First-principles data

Crystal, Theory, Work of separation [J/m²], Shortest distance across [Å], Interface dipole [eV]
cubic PtP2 (100)/tetragonal BaCu2O2 (001), r2SCAN+rVV10, 1.30, 2.23, 1.90